formula & case & functional & remark & e²qQ/h (⁹¹Zr) [MHz] & η_EFG \\
\hline
monoclinic zirconia & Sc_{Zr}-H_{i}, charge -1, spin 1/2, about C1 symmetry, nucleus: Zr with 7 O at 2.04 to 2.29 Å, 3.39 Å from the atom with the most spin & HSE06 & not checked against measurements; this charge is never the stable one & -21.1 & 0.35 \\